Computed values

[HSE06] ordered RbCuMnTe0.5S1.5 [C2] (remark: not the ground state): mean distance from Te to its 4 nearest neighbours = 2.710 Å, mean distance from S to its 4 nearest neighbours = 2.452 Å